Simulation summary

Ba<sub>2</sub>Zn<sub>3</sub>As<sub>2</sub>O<sub>2</sub> [#139], hole transport by HSE06 + spin-orbit coupling -> Seebeck coefficient at 300 K (doping 1e+18 per cm³) 422 μV/K, Seebeck coefficient at 300 K (doping 1e+19 per cm³) 236 μV/K, Seebeck coefficient at 300 K (doping 1e+20 per cm³) 106 μV/K, Seebeck coefficient at 300 K (doping 1e+21 per cm³) 40 μV/K
YScIn2O6 [R3], holes by r²SCAN + spin-orbit coupling -> Seebeck coefficient at 300 K (doping 1e+18 per cm³) 786 μV/K, Seebeck coefficient at 300 K (doping 1e+19 per cm³) 588 μV/K, Seebeck coefficient at 300 K (doping 1e+20 per cm³) 390 μV/K, Seebeck coefficient at 300 K (doping 1e+21 per cm³) 194 μV/K
CsNdTa<sub>2</sub>O<sub>7</sub> (cesium neodymium tantalum oxide) [#123], free carriers (electrons) by HSE06 -> Seebeck coefficient at 300 K (doping 1e+18 per cm³) -466 μV/K, Seebeck coefficient at 300 K (doping 1e+19 per cm³) -268 μV/K, Seebeck coefficient at 300 K (doping 1e+20 per cm³) -82 μV/K, Seebeck coefficient at 300 K (doping 1e+21 per cm³) -19 μV/K
rhombohedral KZn4Sb3O12 [R3, No. 146], hole-type charge carriers by r²SCAN + spin-orbit coupling (remark: The holes are so heavy that they may hop rather than move in bands, which the calculation assumes) -> Seebeck coefficient at 300 K (doping 1e+18 per cm³) 805 μV/K, Seebeck coefficient at 300 K (doping 1e+19 per cm³) 606 μV/K, Seebeck coefficient at 300 K (doping 1e+20 per cm³) 408 μV/K, Seebeck coefficient at 300 K (doping 1e+21 per cm³) 212 μV/K